Relaxed structures from a DFT study of the reaction PCl3(g) → PCl2* + Cl* (dissociative adsorption) at two bonded surface atoms (bare Ge and bare Ge) on otherwise H-covered Ge(110)

They can include metastable forms and reference structures, such as a clean host or a free molecule. Learned potentials proposed many of the starting structures, and made any amorphous part.

A slab (Cl3Ge60H22P), relaxed in r2SCAN+rVV10 with the first 24 atoms held:
86
Lattice="12.0007 0 0 0 11.3144 0 0 0 27.5" pbc="T T F"
H 0 0.889 6
H 4 0.889 6
H 8.001 0.889 6
H 2 3.354 6
H 6 3.354 6
H 10.001 3.354 6
H 0 6.546 6
H 4 6.546 6
H 8.001 6.546 6
H 2 9.011 6
H 6 9.011 6
H 10.001 9.011 6
Ge 0 0 7.257
Ge 4 0 7.257
Ge 8.001 0 7.257
Ge 2 4.243 7.257
Ge 6 4.243 7.257
Ge 10.001 4.243 7.257
Ge 0 5.657 7.257
Ge 4 5.657 7.257
Ge 8.001 5.657 7.257
Ge 2 9.9 7.257
Ge 6 9.9 7.257
Ge 10.001 9.9 7.257
Ge 0.002 1.417 9.235
Ge 4.002 1.417 9.236
Ge 7.995 1.416 9.234
Ge 2.001 2.827 9.249
Ge 5.999 2.828 9.232
Ge 9.999 2.823 9.233
Ge 0.004 7.075 9.229
Ge 3.999 7.067 9.245
Ge 8 7.075 9.235
Ge 2.005 8.486 9.235
Ge 5.997 8.485 9.238
Ge 10.002 8.487 9.237
Ge 0.014 0.008 11.229
Ge 4 0.01 11.231
Ge 7.992 0.008 11.23
Ge 5.996 4.234 11.224
Ge 9.996 4.24 11.219
Ge 11.999 5.649 11.21
Ge 7.994 5.653 11.219
Ge 2.01 9.899 11.228
Ge 5.995 9.898 11.232
Ge 10 9.921 11.217
Ge 2.01 4.247 11.256
Ge 4.009 5.663 11.252
Ge 4.028 1.415 13.238
Ge 7.987 1.422 13.225
Ge 11.992 1.414 13.239
Ge 9.996 2.825 13.213
Ge 6.004 2.862 13.242
Ge 7.994 7.07 13.204
Ge 11.993 7.111 13.155
Ge 2.031 8.463 13.202
Ge 5.982 8.465 13.213
Ge 9.977 8.492 13.19
Ge 2.012 2.812 13.285
Ge 4.001 7.003 13.299
Ge 2.159 4.595 15.024
Ge 11.962 5.703 15.139
Ge 5.925 4.335 15.184
Ge 9.993 4.268 15.169
Ge 7.985 5.643 15.171
Ge 1.998 9.883 15.174
Ge 6.007 9.89 15.188
Ge 9.982 9.891 15.174
Ge 4.002 11.264 15.185
Ge 7.995 11.292 15.187
Ge 11.991 11.252 15.172
Ge 4.128 6.017 15.608
H 3.99 0.837 16.444
H 11.978 0.816 16.432
H 6.082 3.391 16.399
H 10.023 3.391 16.434
H 8.031 6.556 16.414
H 11.944 6.643 16.358
H 1.993 8.995 16.435
H 6.016 9.004 16.448
H 9.985 8.99 16.424
H 8.007 0.86 16.452
P 2.001 3.915 17.445
Cl 3.697 3.119 18.219
Cl 0.532 2.78 18.294
Cl 1.821 5.635 18.494

A slab (Cl3Ge60H22P), relaxed in r2SCAN+rVV10 with the first 24 atoms held:
86
Lattice="12.0007 0 0 0 11.3144 0 0 0 27.5" pbc="T T F"
H 0 0.889 6
H 4 0.889 6
H 8.001 0.889 6
H 2 3.354 6
H 6 3.354 6
H 10.001 3.354 6
H 0 6.546 6
H 4 6.546 6
H 8.001 6.546 6
H 2 9.011 6
H 6 9.011 6
H 10.001 9.011 6
Ge 0 0 7.257
Ge 4 0 7.257
Ge 8.001 0 7.257
Ge 2 4.243 7.257
Ge 6 4.243 7.257
Ge 10.001 4.243 7.257
Ge 0 5.657 7.257
Ge 4 5.657 7.257
Ge 8.001 5.657 7.257
Ge 2 9.9 7.257
Ge 6 9.9 7.257
Ge 10.001 9.9 7.257
Ge 0.002 1.417 9.236
Ge 4.002 1.416 9.236
Ge 7.995 1.415 9.234
Ge 2.001 2.826 9.248
Ge 5.999 2.828 9.232
Ge 9.999 2.823 9.233
Ge 0.004 7.075 9.229
Ge 3.999 7.067 9.245
Ge 8 7.074 9.235
Ge 2.005 8.486 9.235
Ge 5.997 8.485 9.237
Ge 10.002 8.487 9.236
Ge 0.014 0.008 11.23
Ge 4 0.009 11.231
Ge 7.991 0.006 11.23
Ge 5.996 4.233 11.224
Ge 9.995 4.239 11.219
Ge 11.999 5.649 11.21
Ge 7.993 5.652 11.219
Ge 2.009 9.898 11.228
Ge 5.994 9.896 11.232
Ge 10 9.92 11.218
Ge 2.009 4.246 11.255
Ge 4.008 5.662 11.252
Ge 4.027 1.414 13.237
Ge 7.986 1.422 13.224
Ge 11.991 1.413 13.24
Ge 9.995 2.824 13.212
Ge 6.003 2.862 13.242
Ge 7.994 7.068 13.206
Ge 11.992 7.109 13.157
Ge 2.031 8.462 13.203
Ge 5.981 8.462 13.213
Ge 9.977 8.491 13.191
Ge 2.011 2.812 13.284
Ge 4 7.002 13.3
Ge 2.16 4.593 15.022
Ge 11.961 5.699 15.14
Ge 5.922 4.334 15.185
Ge 9.99 4.265 15.168
Ge 7.983 5.64 15.173
Ge 1.998 9.882 15.174
Ge 6.007 9.888 15.187
Ge 9.982 9.891 15.174
Ge 4.002 11.262 15.184
Ge 7.995 11.292 15.186
Ge 11.991 11.251 15.174
Ge 4.126 6.017 15.609
H 3.992 0.835 16.442
H 11.979 0.814 16.435
H 6.076 3.388 16.4
H 10.019 3.386 16.432
H 8.031 6.553 16.415
H 11.942 6.637 16.36
H 1.994 8.994 16.434
H 6.016 9.005 16.449
H 9.983 8.991 16.425
H 8.004 0.859 16.45
P 1.992 3.913 17.445
Cl 3.675 3.096 18.229
Cl 0.503 2.797 18.285
Cl 1.829 5.636 18.492

A slab (Cl3Ge60H22P), relaxed in r2SCAN+rVV10 with the first 24 atoms held:
86
Lattice="12.0007 0 0 0 11.3144 0 0 0 27.5" pbc="T T F"
H 0 0.889 6
H 4 0.889 6
H 8.001 0.889 6
H 2 3.354 6
H 6 3.354 6
H 10.001 3.354 6
H 0 6.546 6
H 4 6.546 6
H 8.001 6.546 6
H 2 9.011 6
H 6 9.011 6
H 10.001 9.011 6
Ge 0 0 7.257
Ge 4 0 7.257
Ge 8.001 0 7.257
Ge 2 4.243 7.257
Ge 6 4.243 7.257
Ge 10.001 4.243 7.257
Ge 0 5.657 7.257
Ge 4 5.657 7.257
Ge 8.001 5.657 7.257
Ge 2 9.9 7.257
Ge 6 9.9 7.257
Ge 10.001 9.9 7.257
Ge 4.006 1.414 9.236
Ge 7.992 1.411 9.241
Ge 11.997 1.414 9.236
Ge 1.999 2.817 9.229
Ge 6 2.834 9.239
Ge 9.996 2.826 9.237
Ge 0.001 7.078 9.229
Ge 4.002 7.073 9.241
Ge 8.002 7.075 9.237
Ge 2.004 8.485 9.235
Ge 6.002 8.485 9.238
Ge 10.001 8.49 9.239
Ge 0.011 0.009 11.234
Ge 4.01 0.001 11.229
Ge 6.001 4.246 11.231
Ge 9.995 4.249 11.221
Ge 2.007 4.258 11.208
Ge 4.004 5.668 11.248
Ge 7.998 5.667 11.231
Ge 11.998 5.663 11.218
Ge 2.01 9.904 11.222
Ge 5.991 9.876 11.245
Ge 10.002 9.914 11.228
Ge 7.99 11.313 11.24
Ge 0 1.433 13.228
Ge 4.039 1.419 13.22
Ge 7.994 1.42 13.229
Ge 2.031 2.822 13.227
Ge 10.001 2.831 13.209
Ge 6.014 2.863 13.241
Ge 7.996 7.065 13.237
Ge 11.987 7.116 13.181
Ge 2.006 8.494 13.216
Ge 5.972 8.451 13.249
Ge 9.972 8.508 13.221
Ge 3.948 7.005 13.305
Ge 2.217 4.621 14.859
Ge 0.031 5.648 15.142
Ge 11.996 0.002 15.197
Ge 5.954 4.313 15.201
Ge 10.028 4.257 15.174
Ge 8.014 5.624 15.201
Ge 1.997 9.943 15.172
Ge 5.997 9.902 15.208
Ge 9.999 9.926 15.202
Ge 4.009 11.306 15.195
Ge 7.993 11.299 15.199
Ge 4.109 5.938 15.623
H 0.007 0.904 16.446
H 3.997 0.9 16.439
H 6.058 3.369 16.42
H 10.07 3.371 16.432
H 8.05 6.539 16.441
H 0.045 6.567 16.379
H 1.989 9.04 16.426
H 10.015 9.024 16.449
H 7.982 0.878 16.453
H 5.999 9.023 16.471
P 2.241 7.133 17.971
Cl 2.321 5.263 18.866
Cl 3.858 8.06 18.85
Cl 0.701 7.981 19.092
